First-principles data

## chalcopyrite ZnSiAs2 (space group I-42d), donors: 5, acceptors: 5, bias: 0.6
Kwant, on bands from HSE06 with spin-orbit coupling results
tunneling current density at 0.6 V reverse bias: 1.9 log₁₀ of A/cm²
zero-bias specific tunnel resistance: 2.4 log₁₀ of Ω cm²
peak forward tunneling current density: -4.1 log₁₀ of A/cm²